Computed values

compound, symmetry, case, theory, remark, result
interstitial N at the asymmetric 52.2° grain boundary (3 -4 0)/(2 -11 10) (Σ75) in fcc Cu, -, "site ranked 82 of 90 from the most stable by a learned potential, 1.04 solute atoms per nm²", PBEsol + Landauer transport, the same calculation in r2SCAN missed its lab check on pure metals' clean boundaries, RA_doped − RA_clean 0.137 fΩ m²; area-specific resistance 0.332 fΩ m²; mean electron reflection probability 28.0 %; Landauer conductance per unit area 0.8420 ×10¹⁵ S/m²
LaPdSb₂, No. 129, geometry optimized at the r²SCAN level, HSE06 hybrid DFT, "without dispersion, so weakly bound layers or chains may lie too far apart", "ρλ along the a axis at constant λ 14.0 ×10⁻¹⁶ Ω m²; (ρ₀λ)_c, constant mean free path 61.4 ×10⁻¹⁶ Ω m²; ρλ product (constant mean free path, from the direction-averaged conductivity) 18.8 ×10⁻¹⁶ Ω m²"
the gas-phase ion-pair formation e⁻ + MoF3Cl2 → MoF3Cl⁺ + Cl⁻ + e⁻, -, -, ωB97M-V//ωB97X-D3(BJ), not checked against measurements, thermodynamic threshold energy at 0 K 8.15 eV
a vacancy of N at the 180° domain wall on (21-30) in wurtzite AlN, -, "an IDB* with a kink every 2½ cells, whose step moves those kinks, at -2% biaxial strain across the polar axis, charge +1, one defect per 81 Å² of wall", HSE06 on r2SCAN+rVV10 geometries, "not checked against measurements; uncorrected for its images' field, which can attract the wall", "defect binding energy at the domain wall, where positive values favor binding 0.267 eV; absolute value of the defect energy difference between the two domains 0.000 eV"
PtAl, No. 198, "free-standing 1.5 nm diameter [110] nanowire, 84 atoms per unit cell, composition Al₄₂Pt₄₂, T = 300 K, transport along the wire axis", PBEsol on rescaled r2SCAN geometries, not checked against measurements; functionals differ widely on its moments; the k-mesh may miscount a channel, ballistic conductance at E − EF = -0.2 eV 4.29 G₀; ballistic conductance at E − EF = -0.1 eV 4.05 G₀; ballistic conductance at E − EF = +0.1 eV 4.40 G₀; ballistic conductance at E − EF = +0.2 eV 3.19 G₀
"In-Ga-Zn oxide (amorphous, 4:2:3 metal atomic ratio)", -, "O atom (neighbours Ga at 1.82 Å (which has 4 O), Ga at 1.85 Å (4 O), In at 2.07 Å (5 O); 2.33 Å from the defect) at an O vacancy (charge +2; the missing O was bonded to 2 In, 1 Ga and 1 Zn; nearest metals Ga at 2.0 Å, In at 2.1 Å, In at 2.5 Å, Zn at 2.6 Å and Zn at 3.2 Å), broadened by 1 eV, energy scale aligned to the experimental peak of ZnO", r2SCAN with a full core hole, such values missed their lab check; a learned potential made the glass, "rising-edge energy at 0.25 Mb in the O K-edge absorption spectrum 532.46 eV; O K-edge XAS intensity-weighted average energy (IWAE, 528–548 eV) 539.00 eV; E_peak of the O K-edge absorption (single peak) 534.9 eV"
V_O + 2 H near the a-HfO₂/a-InGaZn₄O₇ interface, -, at a depth of 5.4 Å in amorphous HfO₂ from interface 1, HSE06 hybrid DFT, one site in one model; the passivant doesn't stay bonded at the defect; the defect moves or rebonds away from this site, total spin moment in charge state +4 0.00 Bohr magnetons
"bare Ru(0001) vs. methylated a-SiO₂ as a SiOCH model (2.8 nm⁻² Si-CH₃, 1.4 nm⁻² OH)", -, "initial uptake of bis(cyclopentadienyl)ruthenium after the inhibitor acetylacetone (enol) (100 Pa; a full layer wherever it stays), partial pressure of the precursor: 10 Pa", transition-state theory on rev-vdW-DF2//r2SCAN+rVV10 (no better than guessing on published processes), "this method missed its lab check on sticking probabilities; first steps on ideal surfaces, not a film's selectivity; one patch of a glass that a learned potential made; the slab may have a lower form; this approach missed its lab check on selectivity; uptake on Ru(0001) may be too high; uptake on SiOCH may be too low", log10 of the uptake rate ratio of Ru(0001) to SiOCH at 150 °C 10.8; log10 of the uptake rate ratio of Ru(0001) to SiOCH at 250 °C 7.8; log10 of the uptake rate ratio of Ru(0001) to SiOCH at 350 °C 6.0